{"compound": "HfTaCSi", "space_group": "R3m", "system": "at 10 GPa", "method": "r²SCAN", "density of electronic states g(E) within roughly 0.2 eV on either side of the Fermi level [states/eV per atom]": 0.590, "mean Fermi velocity ⟨vF⟩ [10⁵ m/s]": 4.409}
{"compound": "PbPdCo2O4", "space_group": "No. 10", "system": "ε_[010] = +1.5%, uniaxial", "method": "GGA-PBEsol", "remark": "doubtful", "density of electronic states g(E) within roughly 0.2 eV on either side of the Fermi level [states/eV per atom]": 0.308}
{"compound": "HfPdSe4", "space_group": "No. 10", "method": "rVV10", "remark": "doubtful", "density of electronic states g(E) within roughly 0.2 eV on either side of the Fermi level [states/eV per atom]": 0.250}
{"compound": "VSe2", "system": "2D sheet", "method": "DFT-LDA", "density of electronic states g(E) within roughly 0.2 eV on either side of the Fermi level [states/eV per atom]": 0.846, "largest local magnetic moment (spin contribution) [Bohr magnetons]": 0.000}
{"compound": "Sr2HfFeO6", "space_group": "No. 225", "method": "DFT-LDA", "density of electronic states g(E) within roughly 0.2 eV on either side of the Fermi level [states/eV per atom]": 0.329, "spin polarization P close to the Fermi level [%]": -100, "largest local magnetic moment (spin contribution) [Bohr magnetons]": 1.532}
{"compound": "HfNbCr2Mo4", "space_group": "No. 123", "system": "ε_[001] = -1%, uniaxial", "method": "r²SCAN", "remark": "doubtful: the average over energy may be far from the value at the Fermi level itself, and can even change the other way", "density of electronic states g(E) within roughly 0.2 eV on either side of the Fermi level [states/eV per atom]": 0.670}
{"compound": "TiW6", "space_group": "No. 69", "system": "(001) plane strained biaxially by +2.4%", "method": "AM05", "density of electronic states g(E) within roughly 0.2 eV on either side of the Fermi level [states/eV per atom]": 0.609}
{"compound": "ordered Nb0.5Ta0.5", "space_group": "No. 166", "system": "constrained to the NbMo lattice", "method": "WC", "density of electronic states g(E) within roughly 0.2 eV on either side of the Fermi level [states/eV per atom]": 1.176}
{"compound": "hexagonal Ni2Si", "system": "under an applied pressure of 6 GPa", "method": "GGA-PBE", "density of electronic states g(E) within roughly 0.2 eV on either side of the Fermi level [states/eV per atom]": 0.553}
{"compound": "NbRu3Al2", "space_group": "No. 65", "method": "GGA-PBEsol", "density of electronic states g(E) within roughly 0.2 eV on either side of the Fermi level [states/eV per atom]": 0.364}
{"compound": "Sr2RuSnO6", "space_group": "No. 87", "system": "+1.6% biaxial strain parallel to (001), zero out-of-plane strain", "method": "GGA-PBEsol", "density of electronic states g(E) within roughly 0.2 eV on either side of the Fermi level [states/eV per atom]": 0.462, "spin polarization P close to the Fermi level [%]": -99.34, "largest local magnetic moment (spin contribution) [Bohr magnetons]": 1.387, "strain energy Es [meV/atom]": 6.183, "avg. in-plane stress (+ = tension) [GPa]": 5.198}
{"compound": "zinc-blende FeN", "space_group": "F-43m", "method": "optB88-vdW", "density of electronic states g(E) within roughly 0.2 eV on either side of the Fermi level [states/eV per atom]": 0.639, "mean Fermi velocity ⟨vF⟩ [10⁵ m/s]": 3.708}
{"compound": "VNbO4", "space_group": "No. 65", "method": "GGA-PBEsol", "density of electronic states g(E) within roughly 0.2 eV on either side of the Fermi level [states/eV per atom]": 0.567, "spin polarization P close to the Fermi level [%]": 82.43, "largest local magnetic moment (spin contribution) [Bohr magnetons]": 1.486}
{"compound": "Pt3SSe5", "space_group": "No. 156", "system": "(0001) plane strained biaxially by -1.5%", "method": "r²SCAN+rVV10", "density of electronic states g(E) within roughly 0.2 eV on either side of the Fermi level [states/eV per atom]": 0.162}
{"compound": "SnBi", "space_group": "No. 225", "method": "DFT-LDA", "density of electronic states g(E) within roughly 0.2 eV on either side of the Fermi level [states/eV per atom]": 0.549, "polycrystalline shear modulus in the Voigt-Reuss-Hill approximation [GPa]": 24.02, "aggregate Young's modulus Y (VRH) [GPa]": 63.25, "C11 [GPa]": 137.6, "C12 [GPa]": 17.49, "C44 [GPa]": 11.56}
{"compound": "Ru3Ni", "space_group": "No. 36", "system": "ε_[001] = -1%, uniaxial", "method": "GGA-PBE", "density of electronic states g(E) within roughly 0.2 eV on either side of the Fermi level [states/eV per atom]": 1.078, "strain energy Es [meV/atom]": 1.574, "uniaxial stress σ (positive in tension) [GPa]": -4.089}
{"compound": "CdTe", "space_group": "No. 194", "method": "PBE+D3(BJ)", "density of electronic states g(E) within roughly 0.2 eV on either side of the Fermi level [states/eV per atom]": 0.205, "mean Fermi velocity ⟨vF⟩ [10⁵ m/s]": 4.813, "E − EWZ [meV/atom]": 103.5}
{"compound": "Sb", "space_group": "No. 221", "method": "RPBE", "density of electronic states g(E) within roughly 0.2 eV on either side of the Fermi level [states/eV per atom]": 0.503, "mean Fermi velocity ⟨vF⟩ [10⁵ m/s]": 15.55}
{"compound": "NbWS2Se2", "space_group": "No. 156", "system": "(0001) plane strained biaxially by -2.4%", "method": "PBE+D3(BJ)", "density of electronic states g(E) within roughly 0.2 eV on either side of the Fermi level [states/eV per atom]": 0.458, "strain energy Es [meV/atom]": 17.71, "avg. in-plane stress (+ = tension) [GPa]": -6.239}
{"compound": "Ti3Ni3Al2", "space_group": "Pm", "system": "-1% uniaxial strain along [001]", "method": "r²SCAN", "density of electronic states g(E) within roughly 0.2 eV on either side of the Fermi level [states/eV per atom]": 0.823}
{"compound": "PdNiGeSi", "space_group": "No. 6", "method": "r²SCAN+rVV10", "density of electronic states g(E) within roughly 0.2 eV on either side of the Fermi level [states/eV per atom]": 0.242}
{"compound": "NbP", "space_group": "No. 62", "method": "r²SCAN", "density of electronic states g(E) within roughly 0.2 eV on either side of the Fermi level [states/eV per atom]": 0.352}
{"compound": "Hf3Cr3C4", "space_group": "No. 156", "method": "r²SCAN+rVV10", "density of electronic states g(E) within roughly 0.2 eV on either side of the Fermi level [states/eV per atom]": 0.197, "spin polarization P close to the Fermi level [%]": 11.91, "largest local magnetic moment (spin contribution) [Bohr magnetons]": 2.658}
{"compound": "SrZn2N2", "space_group": "P2/m", "system": "+0.8% uniaxial strain along [100]", "method": "LAK", "density of electronic states g(E) within roughly 0.2 eV on either side of the Fermi level [states/eV per atom]": 0.156}